DFT results

DFT (PBEsol) gives a substitutional As impurity at the C site (next to 1 Hf and 3 Si) in HfSiC$_2$ (P6$_3$mc) (+0.8% biaxial strain in the (0001) plane (indexed on the ordered cell), 6.25% As doping) an a-axis length of 3.369 Å, a unit-cell parameter c of 10.92 Å, an average distance from the dopant site to its 4 nearest neighbors of 2.444 Å and a relative change in volume per atom of 2.561 %.
DFT (PBEsol) gives FeMnB$_2$ (Pmn2$_1$) an a-axis length of 2.955 Å, a b-axis lattice constant of 5.313 Å, a unit-cell parameter c of 4.028 Å, a mass per unit volume of 6.953 g/cc, a mean NN distance of 1.961 Å and a closest atom–atom distance of 1.797 Å.
r2SCAN meta-GGA predicts that Cd substituting for Ga (next to 1 P and 3 Sb) in Ga2PSb (R3m) (25% Cd) has an a-axis length of 4.028 Å, a unit-cell parameter c of 21.40 Å, an average distance from the dopant site to its 4 nearest neighbors of 2.732 Å and a relative change in volume per atom of 2.652 %.
DFT (PBE) gives ordered Hf$_{0.5}$Zr$_{0.5}$O$_2$ (Cmmm) an a-axis length of 6.908 Å, a b-axis lattice constant of 6.920 Å and a unit-cell parameter c of 3.252 Å.